crystal; case; functional; remark; result
thermal ALD of Rh on Rh(111) from Rh(acac)3, then O2; doses: 10 Pa for 2 s then 100 Pa for 10 s, with 5 s purges, acac: acetylacetonate; a mean-field microkinetic model on r²SCAN+rVV10//rev-vdW-DF2 (worse than guessing on published processes); "this model missed its lab check; the model has no sink for the precursor's carbon, so any that stays limits growth; the slab's lower magnetic state isn't used; self-limited growth, with solid C favoured"; net growth per cycle (GPC) of Rh at 200 °C 0.77 atoms/nm²
thermal atomic layer deposition of RhSi from Rh(CH2CHCH2)3 and then SiH2I2 on the silicon-terminated RhSi(011) surface (MnP structure, b < a < c); doses: 10 Pa for 2 s then 100 Pa for 10 s, with 5 s purges; a mean-field microkinetic model on r²SCAN+rVV10//rev-vdW-DF2 (worse than guessing on published processes); "this model missed its lab check; growth from the precursor alone may be false; the precursor already loosens a ligand as it lands; the model has no sink for the precursor's carbon, so any that stays limits growth; self-limited growth, with solid C favoured"; "net growth per cycle (GPC) of Rh at 300 °C 3.2 atoms/nm²; net growth per cycle (GPC) of Si at 300 °C 4.3 atoms/nm²"